Computed values

OH-terminated α-cristobalite SiO₂(101), 4.9 single SiOH/nm², reaction O-Hf(MeCp)2(OMe)* → O-HfH(MeCp)2* + H2C=O (β-hydride elimination; following O-H* + Hf(MeCp)2Me(OMe) → O-Hf(MeCp)2(OMe)* + CH4; the grafted Hf is bonded to one O of the surface), 1.63 nm² cell | rev-vdW-DF2//r2SCAN+rVV10 (remark: not checked against measurements; a lower path may exist) | activation energy Ea 2.63 eV | reverse activation energy from the adsorbed products 0.43 eV
Al(111) with 0.9×10¹⁴ cm⁻² I adsorbed on the terrace, etch step *AlI + *I → AlI2(g) (the Al is an adatom, and takes I from the terrace), 1.10 nm² cell | RPBE//r2SCAN+rVV10 (remark: not checked against measurements) | ΔEr for forming the adsorbed products, before they desorb -0.22 eV
Te adsorbed on free-standing single-layer 2H-WS₂ | HSE06 (remark: such values missed their lab check) | E(0/+1) - E_VBM -0.14 eV | E_CBM - E(0/+1) 2.50 eV | position of the +1/0 defect transition level relative to E_vac -6.25 eV | E(-1/0) - E_VBM 2.65 eV | E_CBM - E(-1/0) -0.28 eV | position of the 0/-1 defect transition level relative to E_vac -3.47 eV
the aqueous cleavage of the Si-O bond of Si(OH)3-OH by HF with H3O⁺, 3 further explicit waters, etchant at 1 mol/L, its parts already together, associative path | DLPNO-CCSD(T)/CBS//B3LYP-D4 plus ωB97M-V/SMD solvation (remark: this method missed its lab check) | Δ‡G at 25 °C (greatest increase from the reactants or any preceding local minimum) 67.3 kJ mol⁻¹ | log10 k (Eyring, per bond, k in s⁻¹, 25 °C, 1 M preassociated etchant) 1.0
TiH(NH)(ads) on TiN(100) with N/Ti termination | rev-vdW-DF2 (remark: this method missed its lab check) | formation energy with Ti(s), NH₃(g) and H₂(g) as reference states -0.25 eV
single tungsten adatom on Ru(0001) whose surface layer is a quarter Si | PBEsol (remark: the added element's arrangement is assumed) | closest Ru separation at the diffusion saddle point (lowest-barrier hop) 2.23 angstrom | adatom height at the transition state of the easiest hop, relative to the clean surface's outermost atom 1.63 angstrom | Bader partial charge at the lowest-barrier hop's transition state 0.39 e | magnitude of the adatom's Hirshfeld magnetic moment (spin only) at the easiest hop's transition state 0.00 μB
gaseous Au(PH3), name: (phosphine)gold | ωB97M-V//ωB97X-D3(BJ) | energy of the relaxed cation relative to the cation at the neutral geometry -0.14 eV | ΔE for anion relaxation from the neutral equilibrium structure -0.77 eV
one Zr adatom on free-standing graphene with a H-saturated four-atom hole (one C and its three neighbours removed), one H per each of 6 edge atoms, where it lands | r2SCAN+rVV10 (remark: this method missed its lab check) | normal distance to the central plane of the 2D layer 0.41 angstrom
rutile TiO2 [P42/mnm], vacancy of O, charge 0, spin 1, about C1 symmetry, nucleus: Ti with 6 O at 2.00 to 2.03 Å, with the most spin | r2SCAN on HSE06 geometries (remark: not checked against measurements) | ⁴⁷Ti quadrupolar coupling constant 17.7 MHz
Nb₃Ir [No. 223], r2SCAN structure | PBEsol | average carrier speed at the Fermi level 4.19 ×10⁵ m/s
bare amorphous InGaZnO₄ substrate, N atom (in C2H6N; bonded to 2 C, and to Ga of the surface) of the adsorbed product of the step Ta(NMe2)5 → Ta(NMe2)4* + NMe2*, coverage 0.86 per nm² | PBEsol ΔSCF on r2SCAN+rVV10 geometries (remark: not checked against measurements; one small patch, and a learned potential made the glass; the product may have lower forms) | core-level N 1s binding-energy shift (relative to N bonded to 2 C and Ta in gaseous Ta(NMe2)5, the mean over its unlike such atoms) 1.05 eV
amorphous In-Zn-O with In:Zn = 5:1, O atom (bonded to 2 In and 1 Zn; 3.90 Å from the defect) at an O vacancy holding two H (charge 0; as two H on metals; the missing O was bonded to 3 In; nearest metals In at 2.0 Å, In at 2.1 Å, In at 2.3 Å, In at 2.8 Å and In at 3.3 Å) | HSE06 on r2SCAN geometries (remark: such values missed their lab check; a learned potential made the glass) | ¹⁷O quadrupolar coupling constant C_Q -5.21 MHz